## Sc4Sb3Se (Pmm2), Te substituting for Se, 1 in 4
LDA results
N(E) within ~0.4 eV of E$_F$: 0.410 states/eV per atom

## Au (gold), substitutional Y atom, 1/27 substitution
GGA-PBEsol results
N(E) within ~0.4 eV of E$_F$: 0.323 states/eV per atom